| Compound | Symmetry | Theory | Result | lab value |
|---|---|---|---|---|
| AlB2-type beryllium diboride | - | r2SCAN+rVV10 | average volume per atom 7.1 Å³ per atom | - |
| CdCoO3 | Pnma | r²SCAN | computed minimum direct band gap 0.22 eV | - |
| Sb2OSe2 | C2/m | r2SCAN+D4 | average volume per atom 24.1 Å³ per atom | - |
| wurtzite beryllium telluride | P6_3mc | HSE06 | computed electronic band gap 2.91 eV | BeTe (F-43m): band gap 2.8 eV |